Computed values

## Y2WMoSi2C (space group Cm), +2% uniaxial strain along [001], other dimensions held
DFT (LDA) results
mean density of states in a window of roughly ±0.2 eV centred on E_F: 0.282 states/eV per atom

## orthorhombic Mg₂Al (space group Cmcm, no. 63)
DFT-PBEsol results
remark: doubtful
mean density of states in a window of roughly ±0.2 eV centred on E_F: 0.468 states/eV per atom

## TiMo3 (space group Immm)
DFT-PBEsol results
mean density of states in a window of roughly ±0.2 eV centred on E_F: 0.655 states/eV per atom
⟨v_F⟩: 5.246 10⁵ m/s

## RhPdAs (space group P4/nmm), -0.8% uniaxial strain along [100]
DFT-PBEsol results
mean density of states in a window of roughly ±0.2 eV centred on E_F: 0.147 states/eV per atom
elastic strain energy: 0.433 meV/atom
axial stress under uniaxial loading (tensile positive): -1.102 GPa

## cubic CuIr₇ (space group Fm3̄m, no. 225), -3% (001) biaxial strain
DFT-r2SCAN results
remark: doubtful: the average over energy may be far from the value at the Fermi level itself, and can even change the other way
mean density of states in a window of roughly ±0.2 eV centred on E_F: 1.146 states/eV per atom

## rhombohedral ordered Mg₀.₅Zn₀.₅In (space group R3̄m, no. 166)
v2-sregTM results
remark: doubtful: the k-mesh, or the interpolation on it, may be too coarse
mean density of states in a window of roughly ±0.2 eV centred on E_F: 0.322 states/eV per atom

## monoclinic Ti₄N₃SO (space group Cm, no. 8), (001) in-plane biaxial strain of +1.6%, no out-of-plane cell relaxation
DFT-PBEsol results
mean density of states in a window of roughly ±0.2 eV centred on E_F: 0.417 states/eV per atom
elastic strain energy: 7.342 meV/atom
direction-averaged in-plane stress σ_ip (positive for tension): 6.398 GPa

## orthorhombic FeIn₂ (space group Fddd, no. 70)
DFT-PBEsol results
remark: not the ground state
mean density of states in a window of roughly ±0.2 eV centred on E_F: 0.903 states/eV per atom
spin polarization around the Fermi energy: -53.20 %
maximum local spin moment: 2.112 μ_B

## tetragonal WZnAl₂ (space group I4/mmm, no. 139)
vdW-DF-cx results
mean density of states in a window of roughly ±0.2 eV centred on E_F: 0.081 states/eV per atom

## Sc4P3S (space group Cmmm), +1.6% biaxial strain in the (100) plane
DFT-HSE06 results
mean density of states in a window of roughly ±0.2 eV centred on E_F: 0.185 states/eV per atom

## Lu5Se4S (space group I4/mmm), -1% biaxial strain in the (001) plane
DFT-r2SCAN results
mean density of states in a window of roughly ±0.2 eV centred on E_F: 0.329 states/eV per atom
direction-averaged in-plane stress σ_ip (positive for tension): -2.099 GPa

## NbMoS4 (space group R3m)
v2-sregTM results
mean density of states in a window of roughly ±0.2 eV centred on E_F: 0.452 states/eV per atom

## tetragonal LaSi₂ (space group I4₁/amd, no. 141), using the YSi₂ cell parameters
HSEsol results
mean density of states in a window of roughly ±0.2 eV centred on E_F: 0.358 states/eV per atom

## monoclinic FeWS₂Se₂ (space group C2/m, no. 12)
r²SCAN+rVV10 results
mean density of states in a window of roughly ±0.2 eV centred on E_F: 0.496 states/eV per atom
spin polarization around the Fermi energy: -0.58 %
maximum local spin moment: 3.063 μ_B

## orthorhombic Zr₂Te (space group Cmcm, no. 63), +3% (010) biaxial strain
rev-vdW-DF2 results
mean density of states in a window of roughly ±0.2 eV centred on E_F: 0.799 states/eV per atom

## rhombohedral Rb₂Cu₆SnGe (space group R3m, no. 160)
DFT (LDA) results
mean density of states in a window of roughly ±0.2 eV centred on E_F: 0.277 states/eV per atom